First-principles data

| formula | space group | case | functional | remark | result |
|---|---|---|---|---|---|
| hydroxylated monoclinic HfO2(001) (bridging OH density 7.6 nm⁻²) | - | band of the bend of OH bonded to two Hf (the 2nd highest in wavenumber of 3 such; 3 modes per cell) at the reacting site before the step O-H* + MoO2Cl2 → O-MoO2Cl* + HCl, A_cell = 1.1 nm² | rev-vdW-DF2 | not checked against measurements | IR intensity per cell from the dynamic dipole normal to the surface 55 km/mol |
| cleavage of the V–O bond by H3PO4 in water for the VO(OH)2-OVO(OH)2 cluster model of V2O5 | - | 3 additional explicit H₂O, etchant at 1 mol L⁻¹, path starting with binding of the new group at the metal center | LC-ωPBE-D3(BJ)/SMD//B3LYP-D4 | this method missed its lab check; includes the metal's uptake of water; the metal may hold too few waters; forms with a further bridge, which can be much lower, were left out | Gibbs energy of the 2nd intermediate with respect to the infinitely separated reactants at 25 °C (bond retained, new group other than water coordinated to the metal) 26.7 kJ mol⁻¹ |
| gas-phase dissociative electron attachment e⁻ + YCp2(SH) → YCp(SH)⁻ + Cp | - | - | B2GP-PLYP-D3(BJ)//ωB97X-D3(BJ) | not checked against measurements | 0 K thermochemical limit for the reaction 3.95 eV |
| amorphous Ga-Zn oxide (Ga:Zn = 2:1) | - | Ga atom (bonded to 4 O; 3.67 Å from the defect) at an O vacancy holding two H (charge +2; as one H on metal and a hydroxyl; the missing O was bonded to 2 Ga and 1 Zn; nearest metals Zn at 1.7 Å, Ga at 1.8 Å, Ga at 3.1 Å, Ga at 3.3 Å and Ga at 3.3 Å) | LAK on r2SCAN geometries | such values missed their lab check; a learned potential made the glass; includes a lasting rearrangement of the glass | C_Q (e²qQ/h) of ⁷¹Ga -15.5 MHz |
| amorphous In2O3 (a-In2O3) | - | O atom (neighbours In at 2.10 Å (which has 6 O), In at 2.15 Å (6 O), In at 2.18 Å (5 O), In at 2.45 Å (6 O); 2.57 Å from the defect) at interstitial H (charge -1; as H on metal; nearest metals In at 1.9 Å, In at 2.0 Å, In at 2.8 Å, In at 3.3 Å and In at 3.6 Å) | r2SCAN | not checked against measurements; a learned potential made the glass; usually not the lowest form at this charge; without the cell's charged background, about 0.2 eV higher per unit of positive charge; with the core hole its sign may differ | O 1s binding energy shift in the initial-state approximation, relative to the O mean in the pristine film -0.66 eV; defect-induced initial-state shift in the O 1s binding energy of the same atom -0.55 eV |
| diamond (carbon) | - | Si_C–V_C, charge 0, spin 1, about D3d symmetry, nucleus: C with 4 C at 1.54 to 1.56 Å, 1.54 Å from the atom with the most spin, mean of 6 alike | PBEsol on HSE06 geometries | - | isotropic ¹³C hyperfine coupling constant -2.70 MHz; ¹³C anisotropic hyperfine parameter b (A∥ = a + 2b) 0.47 MHz; integrated spin magnetization in the atom's Voronoi volume 0.003 electrons |
| reaction Ti(N(CH3)2)2Cl2* → Ti(N(CH3)2)2Cl* + Cl* on Si/Ti-terminated C54-TiSi2(131) (axes a < b < c) | - | - | optB88-vdW//rev-vdW-DF2 | the same calculation in rev-vdW-DF2 missed its lab check; the saddle has no imaginary mode on a rigid slab; it probably has a faster way to split | forward barrier Ea,fwd, referenced to the adsorbed reactant 0.49 eV; transition-state energy relative to the gas-phase reactant -2.84 eV |
| zinc(II) oxide | - | point defect Te_O, spin magnetic moments of 0 and 1 μB in charge states +6 and +5, respectively | HISS + one-dimensional multiphonon theory with HSE06 coupling | the same atoms are lower as another defect; it has rearranged away from the named sites; one charge is never the lowest (negative U); an unsure charge correction; one vibration describes it poorly; from an extrapolated curve; other routes probably dominate; such values missed their lab check badly, and real capture can be far faster | direct multiphonon-emission cross section for conduction-band electron capture at 300 K, q = +6 1.2e-16 cm² |
| ZrSi2 | Cmcm | Mo migration by the interstitial mechanism, axes c < a < b | RPBE on r2SCAN geometries | not checked against measurements | migration barrier within the (010) plane 3.03 eV; upper limit on the migration energy for diffusion in all three dimensions 5.28 eV; highest saddle-point energy along the Mo diffusion path relative to bulk Mo 4.37 eV |
| TiN | Fm-3m | ordered alloy with Mo on 1 of 8 Ti sites, neutral Ti7MoN8 cell of symmetry Fm-3m | RPBE | - | average lattice parameter a referred to the host unit cell 4.281 Å |
| unmodified tungsten (110) | - | ordered monolayer of the sulfonic acid C18H38O3S (R-SO3H → RSO3* + ½ H2, R = octadecyl) | optB88-vdW on rev-vdW-DF2 geometries | this kind of calculation missed its lab check | most favourable monolayer density in terms of energy per molecule (of 3.54, 4.04 and 4.72) 4.72 molecules/nm² |
| splitting of the Si(OH)2-Si bond by NH2O⁻ at a (100)-type edge atom of a water-solvated ten-atom silicon cage with dangling bonds saturated by hydrogen | - | 3 additional explicit water molecules, 1 M etchant, associative mechanism | LC-ωPBE-D3(BJ)/SMD//B3LYP-D4 | this method missed its lab check | overall free-energy barrier ΔG‡ (25 °C, largest climb from the reactants or any earlier minimum) 48.6 kJ mol⁻¹; log₁₀(k_TST/s⁻¹) per bond (25 °C, [etchant] = 1 M) 4.3 |
| SiH3(NiPr2) adsorbed on a free monolayer of WS2 | - | coverage 0.72 per nm², intact | RPBE-D3//r2SCAN+rVV10 | not checked against measurements | adsorption energy (negative if bound) -0.61 eV |
| BAs:Si (F-43m, N_Si = 5.7×10²⁰ cm⁻³, 1.56% of As sites) | - | periodic neutral impurities, r2SCAN lattice of the undoped host, spin-orbit coupling neglected | TASK on r2SCAN geometries | the same calculation in HSE06 missed its lab check | optical effective mass of holes m*_opt 0.297 m_e; bare free-carrier plasmon energy 1.63 eV |
| amorphous Ga-Zn-O with Ga:Zn = 5:1 | - | Zn atom (neighbours O at 1.99, 2.01, 2.04, 2.06 and 2.36 Å; nearest metal Ga at 2.97 Å; 3.09 Å from the defect) at interstitial H (charge +1; as a hydroxyl; nearest metals Ga at 2.4 Å, Ga at 2.4 Å, Ga at 2.5 Å, Ga at 2.9 Å and Zn at 3.1 Å) | r2SCAN ΔSCF | not checked against measurements; a learned potential made the glass; without the cell's charged background, about 0.2 eV higher per unit of positive charge | XPS chemical shift ΔEb of the Zn 2p level relative to its mean in the defect-free film 0.21 eV |
| lone Cu adatom on an octahedrally coordinated (1T) ZrS2 monolayer | - | - | r2SCAN+rVV10 | this method missed its lab check on barriers; may depend on the cell and k-mesh | activation energy for adatom hopping along the easiest direction 0.586 eV |